First-principles data

Formula & Space group & Case & Method & Remark & Result \\
\hline
Hf$_{2}$Se$_{3}$ & R-3 & - & SG4 & doubtful: it includes the strain energy of another functional's geometry & formation energy from the elements -1.28 eV/atom \\
Au$_{2}$Ag$_{6}$Sb & - & (010)-oriented film, film thickness ~13 Å, plane indexed on the ordered lattice, Cd replacing the outermost Ag atoms & HSE & - & calculated band gap 0.00 eV \\